rutile GeO2, neutral O vacancy, germanium-rich, 24 atoms/cell | WC (remark: doubtful: it includes the strain energy of another functional's geometry) | defect formation energy: 1.97 eV
hexagonal close-packed Re, neutral Re vacancy, vs. pure elements, 36 atoms/cell | EAM (force field) | defect formation energy: 3.49 eV
rhombohedral Al3 Ga1 O6 in R-3, No. 148, neutral Al vacancy (site 1 of 2), vs. pure elements, 40 atoms/cell | MACE-MPA-0 (machine-learned potential) | defect formation energy: 11.92 eV
rhombohedral C2 Si1 W1 in R3m, No. 160, neutral C on the Si site, vs. pure elements, 28 atoms/cell | PET-OMAD-S (machine-learned potential) | defect formation energy: 2.86 eV
ZrTiN2 in R-3m, neutral O interstitial, 28-atom cell, from the pure elements | PBE | defect formation energy: 0.60 eV
tetragonal Ge2 Hf1 O8 Zr1 in I-4, No. 82, neutral Li interstitial, vs. pure elements, 24 atoms/cell | PBEsol (remark: doubtful: it includes the strain energy of another functional's geometry) | defect formation energy: 1.03 eV
LaPd3Se4 in Pm-3n, neutral Pd-on-Se antisite, 32-atom cell, from the pure elements | MACE-MPA-0 (machine-learned potential) | defect formation energy: 2.02 eV
monoclinic Mg1 Te3 Zn2 in Cm, No. 8, neutral Te vacancy (site 1 of 6), vs. pure elements, 36 atoms/cell | MACE-MPA-0 (machine-learned potential) | defect formation energy: 3.10 eV
trigonal Al1 Ga1 N2 in P3m1, No. 156, neutral Li interstitial, vs. pure elements, 36 atoms/cell | LDA (remark: doubtful: it includes the strain energy of another functional's geometry) | defect formation energy: 2.58 eV
Ga2Al2N3P in Pmm2, neutral Al-on-Ga antisite (next to 4 N), 32-atom cell, from the pure elements | PBE (remark: doubtful: it includes the strain energy of another functional's geometry) | defect formation energy: -1.87 eV
BaCl2 in Pnma, neutral Cl vacancy (3-fold site), 24-atom cell, Cl-rich | PBE+D3 (remark: doubtful: it includes the strain energy of another functional's geometry) | defect formation energy: 5.83 eV
HfTa2C3 in P-3m1, neutral Ta-on-Hf antisite, 24-atom cell, from the pure elements | LDA (remark: doubtful: it includes the strain energy of another functional's geometry) | defect formation energy: 0.97 eV